DFT results

Within r2SCAN+rVV10, the (01-11) facet of trigonal LaO (space group P-3m1, #164) is found to have a surface energy of 0.7 J/m².
GaTa4Se9 (space group P3m1) was studied in r2SCAN+rVV10, where its E_form equals -0.7 eV/atom.
K2PdSe2 (space group C2/m) was studied in r2SCAN+rVV10, where its net magnetic moment μ equals 0.0 μB per atom.
Within a hydrogen-like model (on r2SCAN's band mass), the point defect Cl_S in rhombohedral ordered CdSe0.25S0.75 (space group R-3m, #166) (remark: a hydrogen-like estimate) is found to have a dopant donor level below the CBM of 0.00 eV and a deepest defect energy level (above the VBM or below the CBM, whichever is closer) of 0.00 eV.
Within r²SCAN, a neutral O vacancy in Mg21Ti6O26 (space group Fm-3m) (O-rich) is found to have a formation energy E_f of 7.0 eV.
Within r2SCAN, at 300 K with vibrations, tetragonal Ba24Zr3RuO31S (space group P4mm, #99) is found to have an equilibrium volume at 300 K (r2SCAN + phonons) of 21.22 Å³ per atom.
cubic PrOs2 (space group Fd-3m, #227) was studied in r2SCAN+rVV10, where its E_form equals 0.0 eV/atom.
rhombohedral Y2GeTe4 (space group R-3m, #166) was studied in r2SCAN+rVV10, where its shear modulus G equals 19 GPa and its Young's modulus of elasticity equals 47 GPa.
Within r²SCAN, Li8TaNb7O24 (space group R3) is found to have a shear modulus G of 70 GPa and a Young's modulus of elasticity of 176 GPa.
monoclinic Cd31CmAsTe23S8 (space group Cm, #8) was studied in r2SCAN+rVV10 (remark: the magnetic order is undecided), where its largest atomic magnetic moment equals 6.71 Bohr magnetons, its spontaneous magnetization equals 0.04 T and its energy gain of the FM state over the most stable alternative spin configuration equals 0.0 meV per magnetic atom.
monoclinic RhSn10Ge4SbO32 (space group Cm, #8) was studied in HSE, where its E_form equals -1.6 eV/atom.
Mg2InAl3Te4Se4 (space group P1) was studied in r2SCAN+rVV10, where its volumetric mass density equals 4.33 g cm⁻³ and its atomisation energy per atom equals 3.60 eV/atom.
orthorhombic CuMn2O4 (space group Imma, #74) was studied in r2SCAN+U, where its bulk modulus B0 equals 164 GPa. In the lab, CuMn2O4 (Fd-3m) shows a bulk modulus of 198 GPa.
Within r2SCAN+rVV10, the (001) facet of orthorhombic Tl2Pd3Se4 (space group Fmmm, #69) is found to have an ionization potential of 4.8 eV.
rhombohedral ordered Ga0.25Al0.75Te (space group R-3m, #166) was studied in HSE06+D3, where its calculated lowest direct bandgap equals 0.62 eV and its volumetric mass density equals 4.68 g cm⁻³.
Within derived from HSE06, and from the study of self-trapping (r2SCAN, with the carrier's self-interaction removed), with any spin-orbit correction, orthorhombic Cu2Mg2(SO4)3 (space group Pbcn, #60) is found to have a calculated conduction band minimum relative to the small hole polaron level, with any spin-orbit correction to Eg of 2.23 eV.
orthorhombic Ra2InSb2F (space group P2_12_12_1, #19) was studied in r2SCAN+rVV10, where its volumetric mass density equals 6.86 g cm⁻³ and its atomisation energy per atom equals 3.79 eV/atom.
Within r²SCAN, Ta3GaGe5 (space group C2) is found to have a bulk modulus B0 of 165 GPa.
Within r²SCAN, hexagonal Mo2PS2 (space group P6_3/mmc, #194) is found to have a net magnetic moment μ of 0.0 μB per atom.
Within r²SCAN, the (31-42) facet of rhombohedral IrPt12Ag13 (space group R-3, #148) (slab: large) is found to have a r²SCAN adsorption energy of H2O of -0.60 eV, a r²SCAN adsorption energy of NH3 of -1.26 eV and a H2O adsorption energy minus NH3 adsorption energy with the r2SCAN meta-GGA functional of 0.66 eV.
monoclinic Ca7PdGa16Se16S16 (space group P2, #3) was studied in r2SCANh, where its calculated band gap equals 2.0 eV.
The (0001) facet of 2H-NbTe2 was studied in rev-vdW-DF2, where its vacuum work function equals 5.3 eV.
The point defect H_i in orthorhombic Rb2TiO3 (space group Cmce, #64) was studied in derived from HSE06, and from the study of a defect (r2SCAN, against HSE06's band edges), where its E_form(H⁺) at the H donor level equals 1.98 eV.
Within r²SCAN, tetragonal NaSr4SnSe4 (space group P-4, #81) is found to have a bulk modulus B0 of 37 GPa.